{"formula": "Ga3La2Pd4Zn", "sg": "P-4m2, No. 115", "xc": "DFT (r2SCAN)", "mean Bader atomic volume of lanthanum [Å³]": 22.2, "mean Bader atomic volume of palladium [Å³]": 21.9, "mean Bader atomic volume of zinc [Å³]": 15.2, "mean Bader atomic volume of gallium [Å³]": 16.1}
{"formula": "calcium phosphide", "sg": "C2/m, No. 12", "xc": "r2SCAN+rVV10", "bulk modulus B [GPa]": 44}
{"formula": "PaPb3Se6Tl2", "sg": "C2/m, No. 12", "xc": "r2SCAN+rVV10", "mean Bader effective charge QB of Tl [e]": 0.52, "mean Bader effective charge QB of Pb [e]": 0.96, "mean Bader effective charge QB of Pa [e]": 2.06, "mean Bader effective charge QB of Se [e]": -1.00}
{"formula": "Ga2O4Sn", "sg": "Ama2, No. 40", "xc": "hybrid DFT (HSE06)", "calculated smallest direct band-gap energy Eg,dir [eV]": 4.22, "calculated SOC-corrected band gap [eV]": 4.15, "calculated minimum direct band gap with spin-orbit coupling [eV]": 4.21}